ScAlCO in R-3m
functional: a learned potential, quasi-harmonic to first order, on a structure that the potential relaxed and DFT didn't
αL (directional avg., 300 K, ML potential): 5.2 ppm/K
mean linear thermal expansion coefficient from 300 to 1000 K predicted by a machine-learning potential: 6.9 ppm/K
Grüneisen parameter γ at 300 K (MLIP): 1.13
αV KT (300 K, ML potential): 2.84 MPa/K
MLIP-predicted coefficient of thermal expansion αa at 300 K: 6.7 ppm/K
coefficient of thermal expansion in the b direction at 300 K calculated with a machine learning interatomic potential: 6.7 ppm/K

AsTe in Fm-3m
functional: a learned potential, quasi-harmonic to first order, on a structure that the potential relaxed and DFT didn't
αL (directional avg., 300 K, ML potential): 21.6 ppm/K
Grüneisen parameter γ at 300 K (MLIP): 2.80
αV KT (300 K, ML potential): 4.54 MPa/K
MLIP-predicted coefficient of thermal expansion αa at 300 K: 21.6 ppm/K
coefficient of thermal expansion in the b direction at 300 K calculated with a machine learning interatomic potential: 21.6 ppm/K
coefficient of linear thermal expansion parallel to c at 300 K (machine learning force field): 21.6 ppm/K